First-principles data

## cesium nitrite (CsNO2) (Amm2)
HSE results
formation energy: -0.9 eV/atom
experiment: CsNO2 (Pm-3m): formation enthalpy = -85 kcal/mol (298 K)